First-principles data

Calculations on non-crystalline Ge$_{0.38}$Sb$_{0.25}$Se$_{0.37}$ with r2SCAN+rVV10 (remark: a learned potential made the glass; this method failed its lab check; its conductivities tend to be low) yield an Allen–Feldman κ at 100 K of 0.164 W/mK, an Allen–Feldman κ at 150 K of 0.174 W/mK, an Allen–Feldman κ at 200 K of 0.178 W/mK, an Allen–Feldman κ at 250 K of 0.180 W/mK, an Allen–Feldman κ at 400 K of 0.182 W/mK and an Allen–Feldman κ at 500 K of 0.183 W/mK. With r2SCAN+rVV10, we obtain for non-crystalline In$_{0.56}$Mg$_{0.24}$Si$_{0.2}$O$_{1.48}$ (remark: a learned potential made the glass) a Born effective charge averaged over In atoms of 3.16 e, a Born effective charge averaged over Mg atoms of 2.11 e, a Born effective charge averaged over O atoms of -1.97 e and a Born effective charge averaged over Si atoms of 3.18 e. Calculations on a-Fe$_{0.74}$Zr$_{0.02}$Co$_{0.01}$Cu$_{0.01}$Si$_{0.13}$B$_{0.09}$ with r²SCAN (remark: a learned potential made the glass) yield a volumetric mass density of 7.04 g/cc. Calculations on amorphous Si84Al16 oxide with r2SCAN+rVV10 (remark: a learned potential made the glass; this method failed its lab check; its conductivities tend to be low) yield an Allen–Feldman κ at 600 K of 1.14 W/mK. Calculations on non-crystalline In$_{0.61}$Zn$_{0.39}$O$_{1.31}$ with r2SCAN+rVV10 (remark: a learned potential made the glass; this method failed its lab check; its conductivities tend to be low) yield an Allen–Feldman κ at 100 K of 0.462 W/mK, an Allen–Feldman κ at 150 K of 0.596 W/mK, an Allen–Feldman κ at 200 K of 0.686 W/mK, an Allen–Feldman κ at 250 K of 0.747 W/mK, an Allen–Feldman κ at 400 K of 0.836 W/mK and an Allen–Feldman κ at 500 K of 0.862 W/mK. Calculations on non-crystalline In$_{0.88}$Zn$_{0.12}$O$_{1.44}$ with r2SCAN+rVV10 (remark: a learned potential made the glass) yield an isochoric specific heat capacity from harmonic phonons at 100 K of 0.170 J/(g K), an isochoric specific heat capacity from harmonic phonons at 150 K of 0.245 J/(g K), an isochoric specific heat capacity from harmonic phonons at 200 K of 0.302 J/(g K), an isochoric specific heat capacity from harmonic phonons at 250 K of 0.342 J/(g K), an isochoric specific heat capacity from harmonic phonons at room temperature of 0.370 J/(g K) and an isochoric specific heat capacity from harmonic phonons at 400 K of 0.404 J/(g K). With HSE06, we obtain for non-crystalline Ge$_{0.06}$Si$_{0.19}$Te$_{0.405}$Se$_{0.345}$ (remark: a learned potential made the glass) a calculated E$_{gap}$ (excl. tail states) of 1.861 eV. With r²SCAN, we obtain for non-crystalline Ge$_{0.18}$Sb$_{0.45}$Se$_{0.06}$S$_{0.31}$ (remark: a learned potential made the glass) an ε(0) of 26.104. With r²SCAN, we obtain for a-Ni$_{0.61}$Pt$_{0.22}$B$_{0.17}$ (remark: a learned potential made the glass; this method failed its lab check) a κ$_{total}$(600 K) of 18.0 W/mK. Calculations on P on Al's site in amorphous Zr2Al2O7 (mean over sites) with r²SCAN (remark: the same calculation in HSE06 failed its lab check; a learned potential made the glass) yield a trap level E$_{t}$ − E$_{v}$ (2+/+) of 3.37 eV, a trap level E$_{t}$ − E$_{v}$ (+/0) of 2.16 eV, an acceptor ionization energy (0/-) of 3.61 eV and a trap level E$_{t}$ − E$_{v}$ (2+/0) of 2.76 eV. Calculations on a-W$_{0.74}$Ni$_{0.26}$ with r²SCAN (remark: a learned potential made the glass; this method failed its lab check) yield a κ$_{total}$(600 K) of 11.2 W/mK. Calculations on non-crystalline In$_{0.11}$Sn$_{0.07}$Se$_{0.82}$ with r2SCAN+rVV10 (remark: a learned potential made the glass) yield an isochoric specific heat capacity from harmonic phonons at 500 K of 0.287 J/(g K) and an isochoric specific heat capacity from harmonic phonons at 600 K of 0.288 J/(g K). With r2SCAN+rVV10, we obtain for amorphous Si93Zr7 oxynitride with 87% N (remark: a learned potential made the glass; this method failed its lab check; its conductivities tend to be low) an Allen–Feldman κ at 100 K of 0.451 W/mK, an Allen–Feldman κ at 150 K of 0.738 W/mK, an Allen–Feldman κ at 200 K of 0.963 W/mK, an Allen–Feldman κ at 250 K of 1.13 W/mK, an Allen–Feldman κ at 400 K of 1.44 W/mK and an Allen–Feldman κ at 500 K of 1.55 W/mK. With r²SCAN, we obtain for amorphous Hf62Al38 oxynitride with 40% N (remark: a learned potential made the glass) an ε(0) of 19.472. With HSE06, we obtain for a cobalt interstitial in non-crystalline O$_{0.6667}$Hf$_{0.3333}$ (site-averaged) (remark: this method missed its lab check; a learned potential made the glass; only 1 of 5 sites gave a value) an ε$_{vert}$(+3→+4) − E$_{VBM}$ of -0.80 eV and an energy separation from the vertical +3 → +4 level up to the conduction band edge of 6.35 eV. With r2SCAN+rVV10, we obtain for non-crystalline Si–C–H (38 at.% Si, 54 at.% C and 8 at.% H, density 2.134 g/cm³) (remark: a learned potential made the glass) an elastic modulus of 165.744 GPa, a mean bond length of 1.866 Å, a ΔE$_{f}$ of 0.357 eV/atom and a pressure P of -5.453 GPa.